| formula | symmetry | method | result | experimental value |
|---|---|---|---|---|
| zircon-type ZrSiO4 | - | HSE06 | calculated energy band gap 6.45 eV | band gap 6.5 eV (body-centred tetragonal, approximate experimental value) |
| Mg3BeAl3Si2 | P-62m | r2SCAN | E_form -0.03 eV/atom | - |
| LiBF4 | I41/a | r2SCAN | magnetization M 0.00 μ_B/atom | - |
| Ba2LaVO6 | Cmc21 | PBEsol | E_form -3.02 eV/atom | - |